DFT results

compound & space group & system & method & remark & result \\
\hline
K2Mg5Sn3 & I4/mmm & - & PBEsol & - & lattice constant a 4.937 Å; lattice constant c 23.27 Å; density 3.255 g/cm³; mean distance to the nearest neighbour 3.080 Å \\
α-Sn & Fd-3m & ε_biax = +1% in the (001) plane, all other strains zero & LDA & - & density of states within about 0.2 eV of the Fermi level 0.088 states/eV per atom \\
RuCuAl2 & Cmmm & - & LDA & - & volume 15.3 Å³ per atom \\
HfZr3O8 & P-4m2 & +2% uniaxial strain parallel to [110] & PET-MAD-S 1.6+D3(BJ) (machine-learned potential) & - & energy relative to the unstrained cell 5.958 meV/atom; uniaxial stress, positive in tension 8.511 GPa \\
ScSnSbSe4 & - & sheet & LDA & - & mean in-plane Young's modulus of the sheet 95.30 N/m \\
Hg2Zn2S3Se & P3m1 & - & PW91 & doubtful: it includes the strain energy of another functional's geometry & energy of formation -0.46 eV per atom \\
BiScO3 & P3m1 & - & SevenNet-l3i5+D3(BJ) (machine-learned potential) & - & energy of formation -2.30 eV per atom \\
HfZrTi2O8 & P2 & - & r2SCAN & - & energy of formation -3.57 eV per atom \\